cubic diamond (C), S_{C} defect, charge -1, spin 1/2, about C2v symmetry, nucleus: C with 4 C at 1.53 to 1.58 Å, 2.67 Å from the atom with the most spin, mean of 2 alike; DFT-HSE06 (remark: probably depends on the cell's size); isotropic ¹³C hyperfine coupling a 73.2 MHz; axial ¹³C hyperfine coupling b (A∥ = a + 2b) 0.56 MHz; net spin on the atom (in its Voronoi cell) 0.015 electrons; net s spin on the atom (in its PAW sphere) 0.009 electrons; net p spin on the atom (in its PAW sphere) 0.003 electrons
4H-SiC, Ru_{Si} defect, 4H polytype, charge +1, spin 1/2, on the hexagonal site of Si, about C1 symmetry, nucleus: C with 3 Si at 1.90 to 1.91 Å and 1 Ru at 1.95 Å, 1.95 Å from the atom with the most spin, mean of 3 alike; PBEsol on HSE06 geometries (remark: sensitive to the k-mesh); isotropic ¹³C hyperfine coupling a -6.08 MHz; axial ¹³C hyperfine coupling b (A∥ = a + 2b) 3.86 MHz; net spin on the atom (in its Voronoi cell) 0.034 electrons
α-Al2O3 (R-3c), C on O's site next to C on O's site, charge +1, spin 1/2, about C1 symmetry, nucleus: C with 1 C at 1.32 Å and 3 Al at 2.04 to 2.10 Å, part of the defect, 1.32 Å from the atom with the most spin; PBEsol on HSE06 geometries; isotropic ¹³C hyperfine coupling a -5.61 MHz; axial ¹³C hyperfine coupling b (A∥ = a + 2b) 27.6 MHz; net spin on the atom (in its Voronoi cell) 0.272 electrons
BN (F-43m), Mg_{B}-C_{N} complex, charge -1, spin 1/2, about C3v symmetry, nucleus: C with 3 B at 1.54 Å and 1 Mg at 1.88 Å, part of the defect and with the most spin; r2SCAN on HSE06 geometries (remark: in a test radical the isotropic part was over 25% off the all-electron value); isotropic ¹³C hyperfine coupling a 121 MHz; axial ¹³C hyperfine coupling b (A∥ = a + 2b) 72.6 MHz